Calculated properties

## anion dissociation (CrO2Cl2⁻ → CrOCl2⁻ + O, gas phase)
ωB97M-V//ωB97X-D3(BJ) results
remark: not checked against measurements; unsure, as CCSD(T) disagrees; the double hybrid and the other functionals disagree
energy change on dissociation at 0 K: 4.51 eV

## the gas-phase dissociation GaMe2(NMe3)⁻ → GaMe(NMe3) + CH3⁻
ωB97M-V//ωB97X-D3(BJ) results
remark: not checked against measurements
energy change on dissociation at 0 K: 2.07 eV

## unimolecular decomposition PtBr3⁻ → Br⁻ + PtBr2 in vacuum
ωB97M-V//ωB97X-D3(BJ) results
remark: not checked against measurements
energy change on dissociation at 0 K: 2.38 eV

## anion dissociation (Se(SiH3)Cl⁻ → Se(SiH3)⁻ + Cl, gas phase)
ωB97M-V//ωB97X-D3(BJ) results
remark: not checked against measurements
energy change on dissociation at 0 K: 1.88 eV

## anion dissociation (CHI⁻ → CI⁻ + H, gas phase)
ωB97M-V//ωB97X-D3(BJ) results
remark: not checked against measurements
energy change on dissociation at 0 K: 3.45 eV

## gas-phase dissociation Ga(SiMe3)Cl2⁺ → Ga(SiMe3)Cl + Cl⁺
ωB97M-V//ωB97X-D3(BJ) results
remark: not checked against measurements
energy change on dissociation at 0 K: 8.51 eV

## gas-phase dissociation SnMe3(dmp)⁺ (rearranged) → SnMe2(dmp)⁺ + CH3, dmp: 3-dimethylaminopropyl
ωB97M-V//ωB97X-D3(BJ) results
remark: not checked against measurements
energy change on dissociation at 0 K: 0.25 eV

## anion dissociation (MoH2Cl3⁻ → MoH2Cl2⁻ + Cl, gas phase)
ωB97M-V//ωB97X-D3(BJ) results
remark: not checked against measurements
energy change on dissociation at 0 K: 3.45 eV

## gas-phase dissociation SbH2(SiMe3)⁻ → SbH(SiMe3) + H⁻
ωB97M-V//ωB97X-D3(BJ) results
remark: not checked against measurements; the ion is at best metastable
energy change on dissociation at 0 K: 1.50 eV

## gas-phase dissociation In(MeCp)⁻ → In + MeCp⁻
ωB97M-V//ωB97X-D3(BJ) results
remark: not checked against measurements; more diffuse functions might bind the anion more; the ion is at best metastable
energy change on dissociation at 0 K: 1.19 eV

## unimolecular decomposition H2CN⁻ → H⁻ + HCN in vacuum, parent molecule: methaniminyl radical
ωB97M-V//ωB97X-D3(BJ) results
remark: not checked against measurements
energy change on dissociation at 0 K: 0.87 eV

## gas-phase dissociation MoCl4(OiPr)⁺ → MoCl4 + OiPr⁺ (rearranged)
ωB97M-V//ωB97X-D3(BJ) results
remark: not checked against measurements; far from the other functionals; the ion is at best metastable
energy change on dissociation at 0 K: -0.84 eV

## gas-phase dissociation SiMe3(CH2tBu)⁺ → SiMe2(CH2tBu)⁺ + CH3
ωB97M-V//ωB97X-D3(BJ) results
remark: not checked against measurements
energy change on dissociation at 0 K: 1.02 eV

## the gas-phase dissociation AlFI2⁻ → AlFI⁻ + I
ωB97M-V//ωB97X-D3(BJ) results
remark: not checked against measurements
energy change on dissociation at 0 K: 2.32 eV

## unimolecular decomposition of the free MoSF cation to F + MoS⁺
ωB97M-V//ωB97X-D3(BJ) results
remark: not checked against measurements
energy change on dissociation at 0 K: 4.57 eV

## anion dissociation (WF5Cl⁻ → WF5⁻ + Cl, gas phase)
ωB97M-V//ωB97X-D3(BJ) results
remark: not checked against measurements
energy change on dissociation at 0 K: 4.33 eV